Simulation summary

NbO8Sc2Ta (No. 8) by GGA-PBE (remark: doubtful) => hole effective mass (harmonic mean over directions) 1.593 m_e
ordered Sn0.25Si0.75O2 (No. 3) by PBE+D3 => hole effective mass (harmonic mean over directions) 1.318 m_e
Au3NbS2Se2 (No. 35) by PW91 => hole effective mass (harmonic mean over directions) 0.482 m_e
BaO6SrTe2 (No. 6) by r²SCAN => hole effective mass (harmonic mean over directions) 0.653 m_e